Simulation summary

- bare tungsten(110), reaction [C4H9S]* + HfCp(NMe2)3 → NMe2* + [C4H9S]Hf(C5H5)(NMe2)2 (HfCp(NMe2)3 = (cyclopentadienyl)tris(dimethylamido)hafnium) at a full inhibitor layer of butanethiol (bound by BuSH → C4H9S* + ½ H2; 6.1 per nm²), less one molecule per cell,, 1.48 nm² cell: rev-vdW-DF2//r²SCAN+rVV10 (remark: not checked against measurements; from a constrained structure, not a true saddle; the reference layer relaxed to a lower form) energy of the transition state with respect to the separated reactants 7.51 eV, activation energy from the adsorbed state 8.06 eV
- amorphous HfO2 with 6.7 OH per nm², reaction O-H* + HfCp(OMe)3 → O-Hf(OMe)3* + CpH (HfCp(OMe)3 = (cyclopentadienyl)trimethoxohafnium) at a full inhibitor layer of acetic acid (bound by AcOH + OH* → C2H3O2* + H2O; 6.7 per nm²), less one molecule per cell,, 1.19 nm² cell: ωB97M-V//r²SCAN+rVV10 (remark: not checked against measurements; a surface atom is drawn up, over an unknown barrier; an unconfirmed saddle; one patch of a glass that a learned potential made) energy of the transition state with respect to the separated reactants 0.71 eV, activation energy from the adsorbed state 1.78 eV, change in transition-state energy on inhibition, inhibited minus uninhibited, most favourable site on each surface 2.22 eV
- bare copper(111), reaction [C6H6N]* + Ru(EtCp)(dmpd) → dmpd* + [C6H6N]Ru(EtCp) (Ru(EtCp)(dmpd) = (2,4-dimethylpentadienyl)(ethylcyclopentadienyl)ruthenium) at a full inhibitor layer of aniline (bound by aniline → C6H6N* + ½ H2; 5.4 per nm²), 1.48 nm² cell: rev-vdW-DF2//r²SCAN+rVV10 (remark: not checked against measurements; a surface atom is drawn up, over an unknown barrier; from a constrained structure, not a true saddle) energy of the transition state with respect to the separated reactants 3.36 eV, activation energy from the adsorbed state 3.82 eV
- pristine TiN(100), reaction Ru(cymene)(chd) → Ru(chd)* + cymene* (Ru(cymene)(chd) = (1,3-cyclohexadiene)(p-cymene)ruthenium) at a full inhibitor layer of bis(dimethylamino)dimethylsilane (bound by SiMe2(NMe2)2 → SiC4H12N* + C2H6N*; 1.1 per nm²), less one molecule per cell,, 1.78 nm² cell: rev-vdW-DF2//r²SCAN+rVV10 (remark: not checked against measurements; from a constrained structure, not a true saddle) energy of the transition state with respect to the separated reactants 1.31 eV, activation energy from the adsorbed state 2.44 eV
- bare Ru(0001), reaction TaCl5 → TaCl4* + Cl* at a full inhibitor layer of (dimethylamino)trimethylsilane (bound by SiMe3(NMe2) → SiC5H14N* + ½ H2; 1.9 per nm²), less one molecule per cell,, 1.57 nm² cell: rev-vdW-DF2//r²SCAN+rVV10 (remark: not checked against measurements; an unconfirmed saddle) energy of the transition state with respect to the separated reactants -3.48 eV, activation energy from the adsorbed state 0.22 eV, change in transition-state energy on inhibition, inhibited minus uninhibited, most favourable site on each surface -0.14 eV